Computed values

Calculations on the reaction O-H* + MoO2Cl2 → O-MoO2Cl* + HCl at a full inhibitor layer of trimethoxy(propyl)silane (bound by Si(nPr)(OMe)3 + H* → SiC5H13O2* + CH4O; 0.7 per nm²) on methylated amorphous SiO2 with 2.8 × 10¹⁴ Si-CH3/cm² and 1.4 × 10¹⁴ OH/cm² (SiOCH model) (1.45 nm² cell, gas at 10 Pa) with transition-state theory on ωB97M-V//r2SCAN+rVV10 (remark: not checked against measurements; one patch of a glass that a learned potential made; the slab may have a lower form; with estimated vibrations) yield a log10(net TOF / s⁻¹) at 250 °C, without competing reactions of -7.5, a log10(net TOF / s⁻¹) at 400 °C, without competing reactions of -5.9 and a log10(net TOF / s⁻¹) at 550 °C, without competing reactions of -4.8.

With transition-state theory on ωB97M-V//r2SCAN+rVV10, we obtain for the reaction N-H* + HfCp(NMe2)3 → N-Hf(C5H5)(NMe2)2* + HNMe2 (HfCp(NMe2)3 = (cyclopentadienyl)tris(dimethylamido)hafnium) at a full inhibitor layer of acetic acid (bound by AcOH + NH2* → C2H3O2* + NH3; 4.3 per nm²) on amorphous Si3N4 with surface densities of 4.3 NH2 and 4.3 NH per nm² (1.16 nm² cell, gas at 10 Pa) (remark: not checked against measurements; a spectator ligand has slipped on or left its metal; from a constrained structure, not a true saddle; its edge-sharing tetrahedra may be unusually reactive; one patch of a glass that a learned potential made; the slab has a lower form; with estimated vibrations) a log10(net TOF / s⁻¹) at 150 °C, without competing reactions of -17.5, a log10(net TOF / s⁻¹) at 250 °C, without competing reactions of -15.0 and a log10(net TOF / s⁻¹) at 350 °C, without competing reactions of -13.2.

With transition-state theory on rev-vdW-DF2//r2SCAN+rVV10, we obtain for the reaction O-H* + HfCp2Cl2 → O-Hf(C5H5)Cl2* + CpH (HfCp2Cl2 = dichlorobis(cyclopentadienyl)hafnium) at a full inhibitor layer of (dimethylamino)trimethylsilane (bound by SiMe3(NMe2) + H* → SiC3H9* + C2H7N; 2.5 per nm²) on amorphous HfO2 with 6.7 OH per nm² (1.19 nm² cell, gas at 10 Pa) (remark: not checked against measurements; from a constrained structure, not a true saddle; one patch of a glass that a learned potential made; other bonds change too; with estimated vibrations) a log10(net TOF / s⁻¹) at 150 °C, without competing reactions of -29.4, a log10(net TOF / s⁻¹) at 250 °C, without competing reactions of -24.2 and a log10(net TOF / s⁻¹) at 350 °C, without competing reactions of -20.7.

Calculations on the reaction MoCl5 → MoCl4* + Cl* at a full inhibitor layer of butylsilane (bound by SiH3(nBu) + H* → SiC4H11* + H2; 2.7 per nm²), less one molecule per cell, on amorphous Al2O3 with 7.2 OH/nm² (1.11 nm² cell, gas at 10 Pa) with transition-state theory on HSE06-D3(BJ)//r2SCAN+rVV10 (remark: not checked against measurements; from a constrained structure, not a true saddle; in the adsorbed product the ligand only bridges to the surface; one patch of a glass that a learned potential made; the constraint may raise the top; the product can fall back, so it assumes a further step that takes 1 s; the slab has a lower form; with estimated vibrations) yield a log10(net TOF / s⁻¹) at 250 °C, without competing reactions of -3.0, a log10(net TOF / s⁻¹) at 400 °C, without competing reactions of -5.4 and a log10(net TOF / s⁻¹) at 550 °C, without competing reactions of -6.9.

Calculations on the reaction RuO4 → RuO3* + O* at a full inhibitor layer of butanal (bound by butanal → C4H7O* + ½ H2; 3.8 per nm²), less one molecule per cell, on clean Ru(0001) surface (1.57 nm² cell, gas at 10 Pa) with transition-state theory on rev-vdW-DF2//r2SCAN+rVV10 (remark: not checked against measurements; from a constrained structure, not a true saddle; its electronic state is in doubt; the inhibitors move aside, over an unknown barrier; the product can fall back, so it assumes a further step that takes 1 s; with estimated vibrations) yield a log10(net TOF / s⁻¹) at 150 °C, without competing reactions of 1.9, a log10(net TOF / s⁻¹) at 250 °C, without competing reactions of 1.6 and a log10(net TOF / s⁻¹) at 350 °C, without competing reactions of 1.4.

Calculations on the reaction HfCl4 → HfCl3* + Cl* at a full inhibitor layer of diethyl sulfide (bound by Et2S → C2H5S* + C2H5*; 2.7 per nm²), less one molecule per cell, on clean W(110) surface (1.48 nm² cell, gas at 10 Pa) with transition-state theory on r2SCAN+rVV10 (remark: not checked against measurements; the product can fall back, so it assumes a further step that takes 1 s; with estimated vibrations) yield a log10(net TOF / s⁻¹) at 150 °C, without competing reactions of -3.8, a log10(net TOF / s⁻¹) at 250 °C, without competing reactions of -3.0 and a log10(net TOF / s⁻¹) at 350 °C, without competing reactions of -2.4.

Calculations on the reaction Mo(cht)(CO)3 → C10H7MoO3* + H* (by C-H scission, on the surface's metal atoms; Mo(cht)(CO)3 = tricarbonyl(cycloheptatriene)molybdenum) at a full inhibitor layer of butylphosphonic acid (bound by BuPO3H2 → PC4H10O3* + ½ H2; 5.6 per nm²), less one molecule per cell, on clean TiN (100) facet (1.78 nm² cell, gas at 10 Pa) with transition-state theory on rev-vdW-DF2//r2SCAN+rVV10 (remark: not checked against measurements; from a constrained structure, not a true saddle; its electronic state is in doubt; the final products' energy is unknown; with estimated vibrations) yield a log10(net TOF / s⁻¹) at 150 °C, without competing reactions of -52.1, a log10(net TOF / s⁻¹) at 250 °C, without competing reactions of -42.8 and a log10(net TOF / s⁻¹) at 350 °C, without competing reactions of -36.4.

Calculations on the reaction Mo(PhEt)2 → C16H19Mo* + H* (by C-H scission; Mo(PhEt)2 = bis(ethylbenzene)molybdenum) at a full inhibitor layer of butanethiol (bound by BuSH → C4H9S* + ½ H2; 5.9 per nm²), less one molecule per cell, on clean Mo(110) surface (1.54 nm² cell, gas at 10 Pa) with transition-state theory on rev-vdW-DF2//r2SCAN+rVV10 (remark: not checked against measurements; a structure isn't fully relaxed; an unconfirmed saddle; assumes that the H is carried off; with estimated vibrations) yield a log10(net TOF / s⁻¹) at 150 °C, without competing reactions of -16.0, a log10(net TOF / s⁻¹) at 250 °C, without competing reactions of -13.3 and a log10(net TOF / s⁻¹) at 350 °C, without competing reactions of -11.5.